Calculated properties

- adsorbate-free Ir(111), Cl atom (in Cl2Si; bonded to Si, and to Ir of the surface) of reacted Si2Cl6 (split into Cl2Si (on Ir), Cl3Si (on Ir) and Cl (on Ir)), adsorbed at a surface density of 0.98 × 10¹⁴ per cm²: RPBE ΔSCF on r²SCAN+rVV10 geometries (remark: not checked against measurements; other products may be lower) Cl 2p3/2 core-electron binding energy shift (ΔCEBE) relative to Cl bound to Si in an isolated Si2Cl6 molecule once the adsorbate-free substrate's work function is added -2.20 eV
- adsorbate-free Ru(0001), Cl atom (bonded to 3 Ru of the surface; one of 2 alike) of reacted Cl2 (split into 2 × Cl (on Ru)), adsorbed at a surface density of 0.99 × 10¹⁴ per cm²: RPBE ΔSCF on r²SCAN+rVV10 geometries (remark: not checked against measurements; other products may be lower) Cl 2p3/2 BE shift vs. Cl bound to Cl in Cl2(g), with the adsorbate-free surface's work function added -4.06 eV
- adsorbate-free Mo(110), Cl atom (bonded to B, and to Mo of the surface; one of 3 alike) of intact adsorbed BCl3, adsorbed at a surface density of 0.89 × 10¹⁴ per cm²: r²SCAN ΔSCF on r²SCAN+rVV10 geometries (remark: not checked against measurements; at best metastable, as a reacted form is lower) Cl 2p3/2 core-electron binding energy shift (ΔCEBE) relative to Cl bound to B in an isolated BCl3 molecule once the adsorbate-free substrate's work function is added -2.50 eV, initial-state component of the Cl 2p3/2 binding energy shift with respect to Cl bound to B in gaseous BCl3, vacuum-referenced by adding the adsorbate-free surface's work function 0.54 eV, final-state contribution to the Cl 2p3/2 core-level shift relative to Cl bonded to B in gas-phase BCl3, with the work function of the adsorbate-free surface added -3.04 eV
- α-cristobalite SiO2(101) with 4.9 single silanols per nm², Cl atom (in ClH2Si; bonded to Si; accepting an H bond from O) of the adsorbed product of the step O-SiMe3* + SiH2Cl2 → O-SiH2Cl* + SiMe3Cl (earlier: SiMe3(NMe2) binds at O-H and loses NMe2 as HNMe2), coverage 0.61 per nm²: PBEsol ΔSCF on r²SCAN+rVV10 geometries (remark: not checked against measurements; the product may have lower forms) Cl 2p3/2 core-level shift with respect to Si-bound Cl in gaseous SiH2Cl2 -0.53 eV
- H-terminated Si(100)-(2×1) (one H per dimer atom), Cl atom (bonded to Si of the surface) of reacted SOCl2 (split into ClOS (on Si) and Cl (on Si)), adsorbed at a surface density of 0.85 × 10¹⁴ per cm²: r²SCAN ΔSCF on r²SCAN+rVV10 geometries (remark: not checked against measurements; other products may be lower) Cl 2p3/2 core-level shift with respect to S-bound Cl in gaseous SOCl2 -2.43 eV, Cl 2p3/2 initial-state shift vs. S-bound Cl in SOCl2(g) -0.88 eV, Cl 2p3/2 BE shift due to final-state effects, referenced to Cl bound to S in SOCl2 vapor -1.55 eV
- bare Cu(111), Cl atom (bonded to 3 Cu of the surface; one of 2 alike) of reacted SO2Cl2 (split into O2S (on Cu) and 2 × Cl (on Cu)), coverage 1.14 per nm²: RPBE ΔSCF on r²SCAN+rVV10 geometries (remark: not checked against measurements; other products may be lower) Cl 2p3/2 core-electron binding energy shift (ΔCEBE) relative to Cl bound to S in an isolated SO2Cl2 molecule once the adsorbate-free substrate's work function is added -4.17 eV
- clean (110)-oriented RuAl surface, Cl atom (bonded to Si, and to Ru of the surface; one of 2 alike) of intact adsorbed SiMe2Cl2, adsorbed at a surface density of 1.00 × 10¹⁴ per cm²: PBEsol ΔSCF on r²SCAN+rVV10 geometries (remark: not checked against measurements; at best metastable, as a reacted form is lower) core-level Cl 2p3/2 binding-energy shift (relative to Cl bonded to Si in gaseous SiMe2Cl2, after adding the adsorbate-free surface's work function) -0.64 eV
- bare (0001) surface of α-Al2O3, Cl atom (in Cl4Mo; bonded to Mo, and to Al of the surface; Cl-Mo 2.63 Å, Cl-surface Al 2.23 Å) of the adsorbed product of the step MoCl5 → MoCl4* + Cl*, adsorbed at a surface density of 0.73 × 10¹⁴ per cm²: r²SCAN ΔSCF on r²SCAN+rVV10 geometries (remark: not checked against measurements; the product may have lower forms) Cl 2p3/2 core-level shift with respect to H-bound Cl in gaseous HCl -3.10 eV, Cl 2p3/2 initial-state shift vs. H-bound Cl in HCl(g) -0.52 eV, Cl 2p3/2 BE shift due to final-state effects, referenced to Cl bound to H in HCl vapor -2.58 eV
- hydroxylated monoclinic HfO2(-111), with 2.3 terminal OH and 2.3 bridging OH per nm², Cl atom (in Cl3Si; bonded to Si, and to Hf of the surface; one of 2 alike) of reacted SiCl4 (split into Cl3Si (on Hf and O) and Cl (on Hf)), coverage 0.76 per nm²: PBEsol ΔSCF on r²SCAN+rVV10 geometries (remark: not checked against measurements; other products may be lower) Cl 2p3/2 core-level shift with respect to Si-bound Cl in gaseous SiCl4 -1.97 eV
- β-Si3N4(0001) (6.0 NH2/nm², 6.0 NH/nm²), Cl atom (bonded to Zr; accepting an H bond from N; one of 3 alike) of intact adsorbed ZrCl4, adsorbed at a surface density of 0.67 × 10¹⁴ per cm²: PBEsol ΔSCF on r²SCAN+rVV10 geometries (remark: not checked against measurements) Cl 2p3/2 core-level shift with respect to Zr-bound Cl in gaseous ZrCl4 -2.59 eV
- adsorbate-free Co(0001), Cl atom (bonded to 3 Co of the surface) of reacted AlMe2Cl (split into CH3Al (on Co), CH3 (on Co) and Cl (on Co)), adsorbed at a surface density of 1.19 × 10¹⁴ per cm²: RPBE ΔSCF on r²SCAN+rVV10 geometries (remark: not checked against measurements; other products may be lower) core-level Cl 2p3/2 binding-energy shift (relative to Cl bonded to Al in gaseous AlMe2Cl, after adding the adsorbate-free surface's work function) -1.76 eV
- am-InGaZnO4 with a surface OH concentration of 6.9 per nm², Cl atom (bonded to Ta; Cl-Ta 2.29 Å; one of 2 alike) of intact adsorbed TaCl5, adsorbed at a surface density of 0.86 × 10¹⁴ per cm²: PBEsol ΔSCF on r²SCAN+rVV10 geometries (remark: not checked against measurements; one small patch, and a learned potential made the glass; the surface is metastable, as it has a lower form; at best metastable, as a reacted form is lower; a bond of the surface opens) Cl 2p3/2 binding energy shift vs. Ta-bonded Cl in gaseous TaCl5 (Cl–Ta bond length 2.32 Å) -1.63 eV
- adsorbate-free W(110), Cl atom (in Cl3Hf; bonded to Hf) of the adsorbed product of the step HfCl4 → HfCl3* + Cl*, adsorbed at a surface density of 0.88 × 10¹⁴ per cm²: RPBE ΔSCF on r²SCAN+rVV10 geometries (remark: not checked against measurements; the product may have lower forms; a charge-transfer final state, so the main line may lie higher) Cl 2p3/2 core-electron binding energy shift (ΔCEBE) relative to Cl bound to Hf in an isolated HfCl4 molecule once the adsorbate-free substrate's work function is added -2.53 eV
- clean Si-Co-Si trilayer-terminated CoSi2(111), Cl atom (bonded to Mo) of intact adsorbed MoO2Cl2, adsorbed at a surface density of 0.91 × 10¹⁴ per cm²: PBEsol ΔSCF on r²SCAN+rVV10 geometries (remark: not checked against measurements; partly dissociated, with a bond stretched by over 18%) Cl 2p3/2 core-electron binding energy shift (ΔCEBE) relative to Cl bound to Mo in an isolated MoO2Cl2 molecule once the adsorbate-free substrate's work function is added -4.01 eV
- bare NiSi(010), in the setting Pnma, whose b is the shortest axis, Cl atom (bonded to Sn) of intact adsorbed SnCl4, coverage 0.89 per nm²: r²SCAN ΔSCF on r²SCAN+rVV10 geometries (remark: not checked against measurements; the thin slab distorts; the surface is metastable, as it has a lower form; partly dissociated, with a bond stretched by over 18%; at best metastable, as a reacted form is lower; a charge-transfer final state, so the main line may lie higher) Cl 2p3/2 core-electron binding energy shift (ΔCEBE) relative to Cl bound to Sn in an isolated SnCl4 molecule once the adsorbate-free substrate's work function is added -3.14 eV, final-state contribution to the Cl 2p3/2 core-level shift relative to Cl bonded to Sn in gas-phase SnCl4, with the work function of the adsorbate-free surface added -2.24 eV